DFT-PBEsol gives a beryllium-for-germanium substitution (Be(Ge)) in Mn3Ge (P6_3/mmc, hexagonal) (doped with 25% beryllium) (remark: doubtful: the cells may be in different spin or electronic states, so their differences needn't come from the stated change) a near-Fermi-level density of states (DOS, window half-width ≈ 0.4 eV) of 1.230 states/eV per atom, a degree of spin polarisation around EF of 15.30 %, a net μ_spin per cell of 8.301 Bohr magnetons and a highest spin moment of any atom of 1.524 Bohr magnetons.
DFT-r2SCAN predicts that a neutral Al vacancy in YZn2Al2 (I4/mmm) (25-atom cell) has a near-Fermi-level density of states (DOS, window half-width ≈ 0.4 eV) of 0.338 states/eV per atom.
DFT-HSE06 predicts that a neutral N interstitial in Ta4Nb4CN3 (P3m1) (48-atom cell) has a near-Fermi-level density of states (DOS, window half-width ≈ 0.4 eV) of 0.348 states/eV per atom.
AM05 gives an arsenic-for-oxygen substitution (As(O)) in monteponite (CdO) (1 out of 16) a near-Fermi-level density of states (DOS, window half-width ≈ 0.4 eV) of 0.239 states/eV per atom.
r²SCAN+SOC predicts that a neutral silicon-site vacancy (V(Si)) (site 3 of 5) in SnSi5 (Cmc2_1, orthorhombic) (supercell size: 36 atoms) (remark: doubtful: a label or description may not fit the structure that was computed) has a near-Fermi-level density of states (DOS, window half-width ≈ 0.4 eV) of 0.184 states/eV per atom.
DFT-r2SCAN predicts that Ta4NbIr5 (P4/mmm, tetragonal) has a near-Fermi-level density of states (DOS, window half-width ≈ 0.4 eV) of 0.732 states/eV per atom.
DFT-r2SCAN predicts that CaCo2SiGe (I4mm, tetragonal) has a near-Fermi-level density of states (DOS, window half-width ≈ 0.4 eV) of 0.442 states/eV per atom.
DFT-HSE06 predicts that a neutral Hf vacancy in HfAlC2 (P4/mmm) (32-atom cell) has a near-Fermi-level density of states (DOS, window half-width ≈ 0.4 eV) of 0.452 states/eV per atom.
HSE12s gives As substituting for N in PdCu3N (Pm-3m) (1 in 7) (remark: doubtful: the k-points may have missed a band edge, or a crossing of bands) a near-Fermi-level density of states (DOS, window half-width ≈ 0.4 eV) of 0.055 states/eV per atom.
optB86b-vdW predicts that Rh7Ga (Fm-3m, cubic) has a near-Fermi-level density of states (DOS, window half-width ≈ 0.4 eV) of 1.078 states/eV per atom.
rVV10 gives Lu substituting for Y in YSnSe2O (Cmme) (1 in 6) a near-Fermi-level density of states (DOS, window half-width ≈ 0.4 eV) of 0.221 states/eV per atom.
HSE12 gives a neutral nitrogen interstitial (N(i)) in Ti3TaAl2N2 (P3m1, trigonal) (supercell size: 32 atoms) a near-Fermi-level density of states (DOS, window half-width ≈ 0.4 eV) of 0.296 states/eV per atom.
DFT (LDA) predicts that a neutral Co vacancy in Ti3Co2Ga3 (P31m) (24-atom cell) has a near-Fermi-level density of states (DOS, window half-width ≈ 0.4 eV) of 0.673 states/eV per atom.
DFT-HSE06 gives neutral scandium on the zinc site (Sc(Zn)) in Sc4PtZn2Ga (R-3m, rhombohedral) (supercell size: 32 atoms) a near-Fermi-level density of states (DOS, window half-width ≈ 0.4 eV) of 0.475 states/eV per atom.
DFT-PBEsol gives a neutral carbon-site vacancy (V(C)) (4-fold site) in SnSi5C2Ge4 (P3m1, trigonal) (supercell size: 36 atoms) a near-Fermi-level density of states (DOS, window half-width ≈ 0.4 eV) of 0.256 states/eV per atom.
rev-vdW-DF2 predicts that a neutral niobium-site vacancy (V(Nb)) in NbWRuCo5 (Pmm2, orthorhombic) (supercell size: 32 atoms) has a near-Fermi-level density of states (DOS, window half-width ≈ 0.4 eV) of 1.242 states/eV per atom.
rVV10 gives a scandium-for-molybdenum substitution (Sc(Mo)) in ZrMo2VS8 (Imm2, orthorhombic) (1 out of 4) a near-Fermi-level density of states (DOS, window half-width ≈ 0.4 eV) of 0.507 states/eV per atom, a degree of spin polarisation around EF of 27.57 %, a net μ_spin per cell of 1.285 Bohr magnetons and a highest spin moment of any atom of 0.900 Bohr magnetons.
r²SCAN+rVV10 predicts that a bismuth-for-tungsten substitution (Bi(W)) (next to 1 S and 5 Se) in TaW3S3Se5 (P1, triclinic) (1 out of 6) has a near-Fermi-level density of states (DOS, window half-width ≈ 0.4 eV) of 0.412 states/eV per atom.
r²SCAN+SOC predicts that a neutral Sr vacancy (site 2 of 2) in Sr2AuAl (R3m) (52-atom cell) has a near-Fermi-level density of states (DOS, window half-width ≈ 0.4 eV) of 0.766 states/eV per atom.
DFT-r2SCAN predicts that a neutral platinum-site vacancy (V(Pt)) (site 3 of 3) in La2Pt4ZnGa3 (P-4m2, tetragonal) (supercell size: 30 atoms) has a near-Fermi-level density of states (DOS, window half-width ≈ 0.4 eV) of 0.605 states/eV per atom.
DFT-PBEsol gives Si substituting for Cr (14-fold site) in Cr (Pm-3n) (1 in 32) a near-Fermi-level density of states (DOS, window half-width ≈ 0.4 eV) of 0.826 states/eV per atom.
DFT-PBEsol gives Gd substituting for La (18-fold site) in La2Cu9Mn3As7 (P-6) (1 in 4) (remark: not the ground state) a near-Fermi-level density of states (DOS, window half-width ≈ 0.4 eV) of 0.498 states/eV per atom, a degree of spin polarisation around EF of -30.24 %, a net μ_spin per cell of 30.15 Bohr magnetons and a highest spin moment of any atom of 6.986 Bohr magnetons.
SCAN+rVV10 predicts that a neutral tin-site vacancy (V(Sn)) in Pd5SnSi (P4/mmm, tetragonal) (supercell size: 28 atoms) has a near-Fermi-level density of states (DOS, window half-width ≈ 0.4 eV) of 0.385 states/eV per atom.
DFT-HSE06 predicts that V6MoAl (Pm-3, cubic) has a near-Fermi-level density of states (DOS, window half-width ≈ 0.4 eV) of 0.682 states/eV per atom.
DFT-HSE06 predicts that an iridium-for-titanium substitution (Ir(Ti)) in TiSi2 (P3_212, trigonal) (1 out of 9) has a near-Fermi-level density of states (DOS, window half-width ≈ 0.4 eV) of 0.270 states/eV per atom.
rev-vdW-DF2 predicts that Cu substituting for Pt in Pt2Sn3 (P63/mmc) (8.33% Cu) has a near-Fermi-level density of states (DOS, window half-width ≈ 0.4 eV) of 0.340 states/eV per atom.
LAK predicts that La5Sb3 (P63/mcm) has a near-Fermi-level density of states (DOS, window half-width ≈ 0.4 eV) of 0.933 states/eV per atom.
vdW-DF predicts that HfCrP (P-62m, hexagonal) has a near-Fermi-level density of states (DOS, window half-width ≈ 0.4 eV) of 0.658 states/eV per atom.
DFT-PBEsol predicts that neutral aluminum on the niobium site (Al(Nb)) (next to 4 Nb and 12 V) in Nb3V8Al (P3m1, trigonal) (supercell size: 36 atoms) has a near-Fermi-level density of states (DOS, window half-width ≈ 0.4 eV) of 1.170 states/eV per atom.
DFT-r2SCAN predicts that a neutral B interstitial in Ta3Ru4Cu (Pmmm) (32-atom cell) has a near-Fermi-level density of states (DOS, window half-width ≈ 0.4 eV) of 0.507 states/eV per atom.
HSEsol predicts that neutral ruthenium on the silicon site (Ru(Si)) in Ru5Si3 (P6_3/mcm, hexagonal) (supercell size: 32 atoms) has a near-Fermi-level density of states (DOS, window half-width ≈ 0.4 eV) of 0.476 states/eV per atom.
DFT-HSE06 predicts that CaYLi2Pb2 (C2/m) has a near-Fermi-level density of states (DOS, window half-width ≈ 0.4 eV) of 0.339 states/eV per atom.